Simulation summary

model SiOCH: methylated a-SiO2, 2.8 Si-CH3 nm⁻², 1.4 OH nm⁻², bis(ethylcyclopentadienyl)ruthenium adsorbed on a full inhibitor layer of HCOOH (bound by HCOOH + OH* → CHO2* + H2O; 1.4 per nm²), less one molecule per cell,, 1.45 nm² cell, gas at 10 Pa; transition-state theory on r2SCAN+rVV10 (remark: not checked against measurements; one patch of a glass that a learned potential made; the slab may have a lower form; with estimated vibrations); log10 of the equilibrium fractional coverage by the intact molecule, ignoring reactions (250 °C): -8.8